Relaxed structures from a DFT study of interstitial Ga near the interface of amorphous Al2O3 on amorphous InGaZn4O7

They can include metastable forms and reference structures, such as a clean host or a free molecule. Learned potentials proposed many of the starting structures, and made any amorphous part.

A periodic cell (Al104Ga23In22O310Zn88, charge +1), relaxed in HSE06:
547
Lattice="11 11 0 -11 11 0 0 0 25.5228" pbc="T T T"
Zn 3.579 4.401 0.021
Al -7.388 12.341 0.043
Al 3.629 12.353 0.012
Zn 3.577 15.382 0.048
Zn 0.552 1.341 0.154
O -2.432 7.782 0.182
Zn 0.552 12.337 0.159
O -5.489 14.866 0.158
O 5.522 14.876 0.167
O -2.437 18.757 0.162
Al -0.312 4.602 0.329
Zn 2.253 6.977 0.342
Al -0.316 15.588 0.315
Zn 2.261 17.943 0.32
Zn -0.474 7.92 0.397
Zn -5.904 8.638 0.376
Zn 5.098 8.649 0.357
Zn -0.478 18.9 0.414
Ga -4.361 11.511 0.512
Ga 6.665 11.501 0.473
O -3.989 9.746 0.582
O 7.013 9.731 0.556
In -3.421 16.834 0.632
In -3.419 5.841 0.66
O -7.793 8.829 0.77
O 3.212 8.849 0.76
O 3.006 5.617 1.409
O -4.978 7.207 1.438
O 6.024 7.203 1.41
Zn -2.379 13.308 1.415
Zn 8.63 13.302 1.402
O 3 16.613 1.425
O -7.023 12.817 1.712
O 3.966 12.867 1.67
O -0.552 1.555 1.816
O -0.57 12.553 1.808
O -3.226 3.991 2.044
O -3.239 14.999 2.036
O -0.124 4.484 2.113
O 0.885 7.599 2.066
In -3.249 8.461 2.108
In 7.748 8.458 2.091
O -4.12 12.362 2.126
O 6.889 12.36 2.082
O -0.144 15.481 2.099
O 0.869 18.598 2.082
In 5.719 14.183 2.243
In -5.28 14.192 2.253
Zn 4.475 6.515 2.351
Zn 4.463 17.52 2.38
Zn 1.382 5.701 2.549
Zn 1.355 16.699 2.546
O -2.31 17.609 2.549
O -2.309 6.601 2.568
Zn -8.633 8.877 2.593
Zn 2.375 8.895 2.587
Zn -0.306 10.892 2.76
Zn 10.72 10.894 2.77
O -1.468 20.365 2.935
O -1.463 9.345 2.96
O 1.675 10.685 3.01
Ga 3.058 11.964 3.006
Zn 0.358 2.785 3.134
O -9.302 10.666 3.057
Ga -7.912 11.934 3.08
Zn 0.332 13.795 3.128
O 4.861 4.864 3.295
O 4.845 15.846 3.285
Zn -0.513 7.662 3.472
Zn -0.536 18.673 3.487
In -2.044 4.808 3.607
O -7.194 7.915 3.634
O 3.801 7.9 3.595
O 6.954 9.578 3.625
In -2.068 15.828 3.607
O -4.024 9.566 3.657
O 2.189 2.42 3.806
O 4.395 11.001 3.799
Zn 6.314 11.622 3.811
O 2.175 13.444 3.757
O -6.577 10.988 3.915
Zn -4.673 11.647 3.882
O 5.563 13.508 4.322
O 1.96 5.448 4.427
Zn 5.275 8.941 4.414
O -5.45 13.537 4.363
O 1.921 16.463 4.436
Zn -5.692 8.935 4.451
In 3.443 3.841 4.632
Ga -2.343 9.981 4.612
Ga 8.643 10.003 4.578
O -0.814 14.394 4.644
In 3.388 14.865 4.643
O -0.78 3.395 4.661
Zn -5.226 5.656 4.778
Zn 5.725 5.74 4.809
O 0.945 8.374 4.797
O -0.717 11.134 4.764
O 10.28 11.149 4.765
O 0.906 19.369 4.835
O -1.048 6.325 5.035
O -1.064 17.31 5.02
Zn 2.576 18.297 5.044
Zn 2.627 7.292 5.051
Zn -9.959 10.315 5.117
Zn 1.073 10.332 5.066
O -3.442 16.036 5.242
O -3.402 4.989 5.254
O 7.672 11.418 5.342
O -3.317 11.389 5.383
O -4.662 7.31 5.528
O 6.326 7.374 5.553
In 0.392 4.815 5.71
Zn 4.247 11.484 5.675
In 0.342 15.813 5.726
Zn -6.712 11.364 5.812
O -2.118 19.632 5.789
Ga -2.868 6.837 5.857
O -2.093 8.63 5.867
Zn -1.581 12.522 5.898
Zn 9.412 12.535 5.907
Ga -2.901 17.856 5.886
In 6.441 14.173 6.122
In -4.537 14.264 6.139
O -6.356 15.639 6.073
O 4.649 15.624 6.051
O 5.024 9.725 6.173
O -8.591 11.16 6.224
O 2.402 11.202 6.162
O -5.792 9.666 6.285
In -0.201 7.951 6.52
In -0.291 18.915 6.535
O 1.799 3.555 6.646
O 1.75 14.527 6.594
O 3.262 7.67 6.824
O 3.195 18.707 6.836
Zn 6.592 10.779 6.856
Zn 1.494 1.627 6.993
Zn -4.312 10.78 6.965
O 5.374 12.438 6.975
Zn 1.477 12.611 7.007
Zn -5.821 7.925 7.122
O -5.598 12.432 7.078
O -2.788 13.519 7.056
O 8.203 13.488 7.121
Zn 5.301 8.109 7.218
O 0.548 6.15 7.381
Zn 2.842 9.575 7.394
O 0.467 17.146 7.42
O 0.841 9.354 7.523
Zn -8.347 9.537 7.495
O 0.676 20.396 7.515
O -0.326 1.453 7.551
O -0.333 12.366 7.585
O -2.399 6.824 7.732
O -2.313 17.88 7.725
Zn 4.676 5.101 7.969
Zn 4.661 16.048 7.979
O 6.219 14.97 8.129
Zn 2.317 6.783 8.229
O -4.763 15.001 8.195
Zn 2.239 17.753 8.229
O 6.69 9.668 8.419
Zn -1.285 2.852 8.542
Ga 1.976 3.795 8.501
O 5.62 6.735 8.535
Zn 4.259 12.171 8.546
Zn -1.335 13.814 8.476
Ga 1.94 14.792 8.466
Zn -3.687 5.48 8.593
O -5.288 6.754 8.586
Zn 0.115 10.743 8.617
Zn -6.852 12.098 8.56
Zn -4.193 13.203 8.649
Zn -0.06 21.805 8.583
O -4.009 10.077 8.746
Zn 7.012 13.306 8.746
O -8.496 13.061 8.846
O 2.565 13.085 8.813
Zn -3.699 16.619 8.789
Zn -0.689 5.66 8.9
O -7.206 10.211 8.923
O 3.886 10.283 8.894
O 3.044 16.124 8.895
In -2.796 8.441 8.999
In 8.222 8.522 9.048
Zn -0.745 16.681 8.983
O 3.1 5.085 9.089
O 0.333 14.916 9.331
O 0.391 3.942 9.405
O -2.215 4.523 9.362
O -2.25 15.465 9.373
O -1.433 9.895 9.602
O 9.435 10.087 9.674
O 2.527 7.647 9.885
O 5.707 12.43 9.901
O -2.636 12.893 9.865
O 2.216 18.686 9.865
O -5.456 12.31 9.959
O 8.571 13.067 10.049
Zn 5.699 10.274 10.117
O -9.897 10.923 10.144
O -0.364 7.002 10.222
Zn -5.406 10.251 10.158
O 1.27 10.882 10.192
Zn 5.555 7.24 10.411
O -3.422 18.127 10.411
Zn -5.529 7.188 10.46
Ga -2.432 11.185 10.5
In -8.245 9.544 10.669
In 2.921 9.565 10.661
O -0.547 17.597 10.681
O -3.489 7.551 10.758
Ga 8.583 11.399 10.825
In -8.992 12.647 10.92
In 2.26 12.624 10.904
Ga -2.691 14.499 10.888
Ga -2.561 3.68 11.112
Ga 1.234 7.22 11.078
Ga 1.117 18.14 11.212
Zn 3.506 5.062 11.264
O -6.259 8.839 11.275
O 4.835 8.81 11.259
Zn -0.162 9.89 11.323
Zn 0.414 15.292 11.337
Zn 0.434 4.425 11.375
O 7.148 10.511 11.406
Ga -5.731 13.417 11.381
Ga 5.462 13.5 11.375
O -7.401 14.128 11.411
O 3.766 14.153 11.426
O 6.642 14.942 11.374
Zn -0.238 20.968 11.351
O -4.402 14.709 11.471
Zn -1.783 6.881 11.585
O -3.786 10.535 11.633
O 3.624 11.271 11.742
O -1.111 11.502 11.725
Zn -2.072 18.146 11.841
O -1.382 4.934 11.862
O -7.856 11.205 11.9
O 5.005 6.084 11.954
O 1.275 8.785 12.017
O 1.16 19.79 12.013
O 1.768 5.734 12.094
O -6.004 6.157 12.068
O 9.895 11.53 12.072
O 0.951 13.567 12.114
O -1.336 14.758 12.062
Zn 3.497 15.923 12.125
O 0.753 2.708 12.174
O 1.652 16.639 12.154
O -1.487 8.621 12.523
Zn -3.445 8.738 12.471
O -1.603 19.862 12.628
Zn -4.439 5.326 12.841
Ga -0.811 12.954 12.777
Zn -4.495 16.207 12.831
O -2.506 2.642 12.883
Zn 4.78 7.818 12.999
Zn 7.69 9.666 13.042
O -5.592 12.316 12.955
Ga -0.771 2.02 13.131
Zn -6.428 7.797 13.08
Ga -3.884 11.621 13.141
O 5.674 12.683 13.147
O -2.732 12.963 13.29
Al -7.128 11.42 13.439
Al 4.177 11.521 13.365
O -2.885 17.284 13.459
O -2.948 6.332 13.645
Zn 0.06 8.592 13.667
Zn 0.025 19.742 13.684
Zn -1.3 5.357 13.831
O 3.039 7.565 13.892
Zn -1.448 15.882 13.939
O 2.857 18.41 13.944
Zn 1.624 2.758 14.148
Al 2.081 6.075 14.064
O 6.401 8.316 14.127
O -4.641 8.361 14.07
Ga 7.171 13.46 14.134
Zn 1.571 13.681 14.121
Al 1.687 16.859 14.114
O 3.187 12.618 14.199
Zn -6.535 14.132 14.246
Zn 4.398 14.124 14.193
O 3.051 15.561 14.169
O 0.157 17.925 14.233
O 2.819 4.432 14.276
O 0.286 6.698 14.258
O 4.27 9.993 14.313
O -0.011 12.422 14.332
O 0.382 15.378 14.338
O 0.237 1.309 14.432
O -0.446 3.793 14.411
O -6.85 9.894 14.372
O -7.789 12.666 14.386
O -4.815 15.09 14.428
O 6.29 15.11 14.38
O 7.193 10.669 14.644
O 1.228 9.746 14.737
O -3.876 10.709 14.734
Ga -2.933 14.254 14.728
Al 2.841 9 14.909
Al -3.324 18.299 14.913
O 1.262 20.721 14.873
Al -3.406 7.383 15.019
Al -8.236 8.805 14.987
Al -5.292 9.761 15.307
Al 5.791 9.762 15.282
Al 0.335 11.15 15.449
Al -10.621 11.078 15.594
O 7.829 12.927 15.791
O -1.893 18.913 15.831
O -1.954 7.921 15.858
O 1.887 6.044 16.015
O -1.286 10.505 15.965
O 9.711 10.504 15.965
Al 8.106 11.22 16.009
Al -0.078 17.906 15.982
Al -0.212 3.82 16.126
O 4.38 5.749 16.052
Al 0.261 6.747 16.077
Al -2.865 11.243 16.09
O -3.084 12.945 16.078
O 1.903 14.23 16.142
Al -5.117 15.822 16.096
Al 5.986 15.82 16.082
O 1.516 16.831 16.064
O 4.416 16.76 16.1
Al 2.998 4.459 16.181
O 4.747 14.273 16.195
Al 0.369 15.3 16.165
Al 3.207 15.421 16.175
O -4.02 17.344 16.219
O 1.513 3.301 16.292
O -4.143 6.42 16.257
O -6.421 14.27 16.275
O -1.021 16.534 16.543
O -0.842 5.479 16.614
O -7.864 8.326 16.626
O 3.174 8.501 16.558
O -5.736 11.154 16.615
O 5.348 11.186 16.571
O -4.708 8.888 16.717
O 6.342 8.9 16.728
O 0.996 11.574 16.934
O -3.548 4.206 17.022
O 0.374 8.249 17.035
Al -1.208 9.04 16.953
Al -1.27 20.076 16.999
O -10.148 11.609 17.118
O -3.71 15.143 17.098
O 0.307 19.271 17.096
Al -6.216 12.77 17.171
Al 4.852 12.793 17.175
O -1.134 2.944 17.269
O -0.27 14.107 17.271
Al 3.493 6.538 17.418
Al 1.492 13.125 17.483
Al 7.991 13.577 17.542
Al -2.538 16.427 17.468
Al 3.584 17.512 17.52
Al 1.601 2.049 17.57
Al -2.375 5.388 17.59
O 7.738 11.006 17.747
Al -3.261 13.54 17.733
Al -4.535 7.467 17.837
Al 6.423 7.512 17.85
Al 1.944 8.743 17.808
O -3.313 10.97 17.799
O 3.273 12.59 17.917
Al 1.891 19.623 17.877
O 3.073 4.781 17.963
Al -4.951 10.229 18.02
Al 6.066 10.274 17.992
O -7.753 12.541 17.999
O 3.145 15.766 17.968
O 6.217 13.353 18.242
O 5.018 6.61 18.445
O -4.928 13.297 18.352
O -5.923 6.593 18.523
O -3.168 6.617 18.589
O 2.414 7.274 18.622
O -3.248 17.615 18.6
O -1.465 9.473 18.663
O 2.44 18.198 18.678
O -1.526 20.457 18.702
O -8.813 10.035 18.847
O -2 12.924 18.833
O 2.182 10.1 18.853
O 1.091 2.996 18.957
Al -0.624 14.182 19.023
O -1.869 15.544 19.004
Al -0.786 3.097 19.128
O -1.785 4.606 19.144
O -4.951 8.824 19.128
O 5.991 8.865 19.111
O 8.814 12.916 19.09
O 1.319 13.879 19.118
Al -2.011 11.173 19.222
Al 3.277 11.44 19.232
O 5.056 11.172 19.319
Al 8.942 11.159 19.265
Al -7.704 11.322 19.279
O -5.953 11.092 19.362
Al 2.495 4.235 19.504
Al 2.587 15.159 19.516
Al -5.369 14.143 19.816
Al 5.811 14.109 19.762
O -4.496 4.71 20.096
O 1.136 5.333 20.095
Al -5.773 5.93 20.148
Al 5.19 5.972 20.085
Al -0.992 8.54 20.073
O -7.133 14.127 20.15
O 4.032 14.127 20.138
O -4.58 15.701 20.067
O 1.167 16.293 20.067
Al -2.789 16.602 20.119
Al -0.993 19.492 20.063
Al -2.789 5.651 20.181
O 0.729 8.442 20.189
O 0.733 19.412 20.161
Al 2.018 7.011 20.336
O -0.33 11.281 20.279
O 10.669 11.265 20.285
Al -9.841 10.147 20.44
Al 1.186 10.178 20.438
Al 2.037 17.946 20.363
O -1.652 7.03 20.489
O -1.63 17.966 20.452
O 3.572 5.604 20.644
Al -5.932 8.648 20.596
Al 5.03 8.672 20.584
O 7.75 10.83 20.567
O -3.218 10.954 20.552
O 3.601 16.579 20.677
O -8.571 11.412 20.817
O 2.455 11.441 20.811
Al 6.091 11.353 20.831
Al -4.907 11.372 20.874
O -0.488 14.072 20.903
O -0.463 3.04 20.969
O -7.661 8.336 20.998
O 3.308 8.358 20.985
O -5.122 7.169 21.239
O 5.843 7.188 21.2
O -5.179 13.079 21.197
O 5.958 13.068 21.186
Al 0.573 4.378 21.435
Al 0.604 15.353 21.41
O -1.51 9.227 21.641
O -1.503 20.172 21.633
Al -0.255 1.436 21.686
O -5.672 9.996 21.683
O 5.301 10.014 21.662
Al -0.251 12.48 21.651
Al -6.843 13.645 21.897
Al 4.302 13.638 21.869
O -2.612 5.578 22.044
O -2.625 16.535 21.996
O 2.189 3.76 22.066
O 1.841 6.657 22.145
O 2.213 14.776 22.058
Al -1.97 7.331 22.205
Al 8.404 10.491 22.229
Al -2.579 10.552 22.222
O 1.849 17.639 22.151
Al -1.973 18.287 22.17
O -10.068 10.073 22.375
O 0.948 10.104 22.378
Al 3.281 5.362 22.514
O 9.234 12.13 22.527
O -1.749 12.184 22.542
Al 3.299 16.335 22.531
Al -8.672 11.308 22.608
Al 2.353 11.347 22.588
Al -8.008 8.067 22.758
Al 2.979 8.088 22.751
O -7.081 12.151 22.819
O 3.973 12.164 22.792
O -6.312 15.091 22.839
O 4.736 15.089 22.84
O 1.065 12.65 22.923
O 1.057 1.619 22.958
O -0.206 4.838 22.97
O -3.356 7.938 23.048
O 7.64 7.909 23.012
O -4.152 11.348 23.001
O 6.853 11.311 23.035
O -0.197 15.805 22.95
Al -5.015 7.228 23.116
Al 5.972 7.223 23.083
O -6.779 6.83 23.197
O 4.208 6.843 23.172
Al -2.035 4.603 23.348
O -0.558 7.532 23.277
Al -2.034 15.581 23.316
O -0.566 18.483 23.259
Al -0.382 9.347 23.375
Al -5.933 10.573 23.397
Al 5.081 10.579 23.383
O -3.449 14.394 23.395
O 7.572 14.395 23.407
Al -0.388 20.295 23.374
O -7.742 9.839 23.492
O 3.265 9.859 23.483
Al 7.901 12.669 23.54
Al 0.818 6.38 23.647
Al -3.099 12.683 23.562
Al 0.816 17.353 23.642
Al 1.633 3.283 23.788
Al 1.646 14.282 23.768
O 8.972 9.936 23.886
O -2.032 9.984 23.892
Al -4.964 15.216 23.997
Al 6.06 15.223 24.017
O 2.277 5.106 24.092
O -5.24 8.883 24.102
O 5.764 8.869 24.077
O 2.284 16.103 24.103
O -4.458 5.886 24.241
O 1.932 7.89 24.216
O -4.481 16.878 24.215
O 1.929 18.873 24.212
Al 7.702 8.885 24.537
Al -3.289 8.92 24.558
O -8.018 13.739 24.802
O 3.011 13.745 24.759
Al -8.884 9.562 25.005
Al 2.125 9.586 24.993
O 0.369 3.175 25.092
O -1.922 4.766 25.127
O 0.301 9.567 25.089
O -5.951 11.416 25.089
O 5.056 11.408 25.083
O 0.391 14.167 25.09
O -1.922 15.749 25.098
O 0.294 20.533 25.086
O -2.997 12.493 25.283
O 8.039 12.483 25.262
O 0.345 6.166 25.413
O 0.344 17.153 25.411
O -8.83 11.31 25.502
O 2.182 11.331 25.488
